Calculated properties

Formula & Space group & System & Functional & Remark & Minimum interatomic distance r$_{min}$ for C-C pairs [angstrom] & Minimum interatomic distance r$_{min}$ for C-Ni pairs [angstrom] & Minimum interatomic distance r$_{min}$ for C-Si pairs [angstrom] & Minimum interatomic distance r$_{min}$ for Ni-Ni pairs [angstrom] & Minimum interatomic distance r$_{min}$ for Ni-Si pairs [angstrom] & Minimum interatomic distance r$_{min}$ for Si-Si pairs [angstrom] \\
\hline
orthorhombic nickel monosilicide (NiSi) & No. 62 & random distribution of interstitial carbon, concentration of 3.1 per 100 lattice sites, starting from the MLIP-selected site & DFT (PBEsol) & the interstitials may not be on their most stable site; many defects may have changed form on relaxing & 2.82 & 1.87 & 1.84 & 2.39 & 2.15 & 2.48 \\